First-principles data

Task: estimate the HSE06 result for Al on Si's site next to As on Si's site in alpha-quartz SiO2 [P3221] (charge -1, spin 1/2, about C1 symmetry, nucleus: O with 2 Si at 1.62 Å, 4.19 Å from the atom with the most spin) (remark: this charge is never the stable one).
Answer: isotropic ¹⁷O hyperfine coupling a -3.85 MHz, axial ¹⁷O hyperfine coupling b (A∥ = a + 2b) -2.45 MHz, quadrupole coupling eQVzz/h of ¹⁷O -4.94 MHz, field-gradient asymmetry η 0.32, net spin on the atom (in its Voronoi cell) 0.013 electrons and net s spin on the atom (in its PAW sphere) 0.001 electrons

Q: What does HSE06 give for As incorporated on the Zr sublattice (As<sub>Zr</sub>) in m-zirconia (charge 0, spin 1/2, about C1 symmetry, nucleus: O with 1 As at 1.79 Å and 2 Zr at 2.14 to 2.16 Å, 1.79 Å from the atom with the most spin) (remark: this charge is never the stable one)?
A: The isotropic ¹⁷O hyperfine coupling a is -0.76 MHz, the axial ¹⁷O hyperfine coupling b (A∥ = a + 2b) is -7.01 MHz, the quadrupole coupling eQVzz/h of ¹⁷O is -5.46 MHz, the field-gradient asymmetry η is 0.41, the net spin on the atom (in its Voronoi cell) is 0.036 electrons and the net p spin on the atom (in its PAW sphere) is 0.031 electrons.

Task: estimate the r2SCAN on HSE06 geometries result for interstitial Ru in monoclinic HfO2 [P21/c] (charge +1, spin 1/2, about Ci symmetry, nucleus: O with 4 Hf at 2.13 to 2.28 Å, 3.37 Å from the atom with the most spin, mean of 2 alike) (remark: in a test radical the isotropic part was over 25% off the all-electron value).
Answer: isotropic ¹⁷O hyperfine coupling a -1.52 MHz and axial ¹⁷O hyperfine coupling b (A∥ = a + 2b) -0.71 MHz

Task: estimate the HSE06 result for O on As's site next to a vacancy of Ga in zinc-blende GaAs [F-43m] (charge -1, spin 1/2, about Cs symmetry, nucleus: O with 3 Ga at 2.00 Å, part of the defect, 4.35 Å from the atom with the most spin).
Answer: isotropic ¹⁷O hyperfine coupling a 0.02 MHz, axial ¹⁷O hyperfine coupling b (A∥ = a + 2b) -0.25 MHz, quadrupole coupling eQVzz/h of ¹⁷O 7.65 MHz, field-gradient asymmetry η 0.04, net spin on the atom (in its Voronoi cell) 0.002 electrons and net p spin on the atom (in its PAW sphere) 0.001 electrons

Task: estimate the DD-PBE0 on HSE06 geometries result for F incorporated on the O sublattice (F<sub>O</sub>) in α-alumina [#167] (charge 0, spin 1/2, about C2 symmetry, nucleus: O with 4 Al at 1.86 to 1.99 Å, 1.89 Å from the atom with the most spin, mean of 2 alike) (remark: this charge is never the stable one).
Answer: isotropic ¹⁷O hyperfine coupling a -39.2 MHz, axial ¹⁷O hyperfine coupling b (A∥ = a + 2b) -2.05 MHz, quadrupole coupling eQVzz/h of ¹⁷O 2.38 MHz and net spin on the atom (in its Voronoi cell) 0.019 electrons

Q: What does HSE06 give for the F-vacancy pair (F<sub>O</sub>–V<sub>Sn</sub>) in rutile tin dioxide [#136] (charge -2, spin 1/2, about C1 symmetry, nucleus: O with 2 Sn at 2.07 to 2.10 Å, with the most spin)?
A: The isotropic ¹⁷O hyperfine coupling a is -51.1 MHz, the axial ¹⁷O hyperfine coupling b (A∥ = a + 2b) is -134 MHz, the quadrupole coupling eQVzz/h of ¹⁷O is -14.2 MHz, the field-gradient asymmetry η is 0.69, the net spin on the atom (in its Voronoi cell) is 0.915 electrons and the net s spin on the atom (in its PAW sphere) is 0.013 electrons.

Task: estimate the r2SCAN on HSE06 geometries result for Pt on Zn's site in wurtzite ZnO [P63mc] (charge +2, spin 1, about C3v symmetry, nucleus: O with 4 Zn at 1.94 to 1.98 Å, 4.97 Å from the atom with the most spin, mean of 6 alike) (remark: the ground state is unsure; in a test radical the isotropic part was over 25% off the all-electron value).
Answer: isotropic ¹⁷O hyperfine coupling a -1.97 MHz and axial ¹⁷O hyperfine coupling b (A∥ = a + 2b) -1.09 MHz

Q: What does HSE06 give for Mg on In's site in bixbyite In2O3 [Ia-3] (charge +1, spin 1, on the In site with 6 O at a mean 2.19 Å, about C1 symmetry, nucleus: O with 1 Mg at 2.20 Å and 2 In at 2.20 to 2.30 Å, with the most spin) (remark: a lower, rearranged state exists)?
A: The isotropic ¹⁷O hyperfine coupling a is -20.8 MHz, the axial ¹⁷O hyperfine coupling b (A∥ = a + 2b) is -59.2 MHz, the quadrupole coupling eQVzz/h of ¹⁷O is -14.0 MHz, the field-gradient asymmetry η is 0.15, the net spin on the atom (in its Voronoi cell) is 0.798 electrons and the net s spin on the atom (in its PAW sphere) is 0.011 electrons.

Q: What does HSE06 give for the Si vacancy (V<sub>Si</sub>) in sinoite (disilicon dinitride oxide) (charge +1, spin 1/2, about C1 symmetry, nucleus: O with 1 Si at 1.64 Å, with the most spin) (remark: the state is in doubt)?
A: The isotropic ¹⁷O hyperfine coupling a is -36.7 MHz, the axial ¹⁷O hyperfine coupling b (A∥ = a + 2b) is -120 MHz, the quadrupole coupling eQVzz/h of ¹⁷O is -13.3 MHz, the field-gradient asymmetry η is 0.42, the net spin on the atom (in its Voronoi cell) is 0.796 electrons and the net s spin on the atom (in its PAW sphere) is 0.010 electrons.

Task: estimate the HSE06 result for Cu on Ga's site in beta-Ga2O3 [C2/m] (charge -1, spin 1/2, on the Ga site with 6 O at a mean 2.00 Å, about C1 symmetry, nucleus: O with 2 Ga at 1.82 Å and 1 Cu at 1.95 Å, 1.95 Å from the atom with the most spin).
Answer: isotropic ¹⁷O hyperfine coupling a -58.9 MHz, axial ¹⁷O hyperfine coupling b (A∥ = a + 2b) -8.32 MHz, quadrupole coupling eQVzz/h of ¹⁷O 6.91 MHz, field-gradient asymmetry η 0.06, net spin on the atom (in its Voronoi cell) 0.047 electrons and net s spin on the atom (in its PAW sphere) 0.007 electrons

Task: estimate the PBEsol on HSE06 geometries result for Fe incorporated on the Hf sublattice (Fe<sub>Hf</sub>) in monoclinic HfZrO<sub>4</sub> (HZO) [#7] (polar orthorhombic phase, Hf and Zr in alternate (001) planes, charge 0, spin 3, about C1 symmetry, nucleus: O with 1 Hf at 2.04 Å, 1 Fe at 2.07 Å and 1 Zr at 2.15 Å, 2.07 Å from the atom with the most spin) (remark: a lower, rearranged state exists; not a gapped ground state in this method).
Answer: isotropic ¹⁷O hyperfine coupling a -10.4 MHz, axial ¹⁷O hyperfine coupling b (A∥ = a + 2b) -3.25 MHz, quadrupole coupling eQVzz/h of ¹⁷O -1.49 MHz and net spin on the atom (in its Voronoi cell) 0.248 electrons

Task: estimate the HSE06 result for C incorporated on the La sublattice (C<sub>La</sub>) in hexagonal lanthanum oxide [#164] (charge +3, spin 1, about C1 symmetry, nucleus: O with 1 C at 1.28 Å and 3 La at 2.67 to 3.18 Å, 3.13 Å from the atom with the most spin) (remark: a lower, rearranged state exists; not fully relaxed).
Answer: isotropic ¹⁷O hyperfine coupling a -7.91 MHz, axial ¹⁷O hyperfine coupling b (A∥ = a + 2b) -3.39 MHz, net spin on the atom (in its Voronoi cell) 0.047 electrons, net s spin on the atom (in its PAW sphere) 0.002 electrons and net p spin on the atom (in its PAW sphere) 0.043 electrons

Q: What does HSE06 give for the Ga-O pair (Ga<sub>Zn</sub>–O<sub>i</sub>) in monoclinic InGaZnO<sub>4</sub> (IGZO) [#10] (Ga and Zn ordered in rows, charge 0, spin 1/2, about C1 symmetry, nucleus: O with 2 Ga at 1.81 to 1.88 Å, part of the defect and with the most spin) (remark: this charge is never the stable one)?
A: The isotropic ¹⁷O hyperfine coupling a is -56.5 MHz, the axial ¹⁷O hyperfine coupling b (A∥ = a + 2b) is -91.3 MHz, the net spin on the atom (in its Voronoi cell) is 0.550 electrons, the net s spin on the atom (in its PAW sphere) is 0.011 electrons and the net p spin on the atom (in its PAW sphere) is 0.477 electrons.

Task: estimate the r2SCAN on HSE06 geometries result for B incorporated on the Ge sublattice (B<sub>Ge</sub>) in alpha-quartz germanium dioxide [#152] (charge +1, spin 1, about C1 symmetry, nucleus: O with 1 B at 1.44 Å and 1 Ge at 1.81 Å, 2.41 Å from the atom with the most spin) (remark: a lower, rearranged state exists; in a test radical the isotropic part was over 25% off the all-electron value).
Answer: isotropic ¹⁷O hyperfine coupling a -25.0 MHz and axial ¹⁷O hyperfine coupling b (A∥ = a + 2b) -23.8 MHz

Task: estimate the r2SCAN on HSE06 geometries result for the C-O pair (C<sub>Si</sub>–O<sub>i</sub>) in beta-silicon nitride (charge -1, spin 1/2, about C1 symmetry, nucleus: O with 1 C at 1.22 Å, part of the defect, 4.3 Å from the atom with the most spin) (remark: this charge is never the stable one; in a test radical the isotropic part was over 25% off the all-electron value).
Answer: isotropic ¹⁷O hyperfine coupling a 0.10 MHz and axial ¹⁷O hyperfine coupling b (A∥ = a + 2b) -0.11 MHz